r²SCAN+rVV10 run on individual B atom on the (100) surface of W (remark: the slab's magnetism may be an artefact) finished: shortest interatomic distance to W at the top of the lowest hopping barrier = 2.08 Å, height h at the TS of the most favorable hop, above the top atom of the clean surface = 0.38 Å, Bader charge at the saddle point of the lowest-barrier hop = -0.82 e, abs(μ_spin) on the adatom (Hirshfeld, easiest-hop saddle) = 0.00 μ_B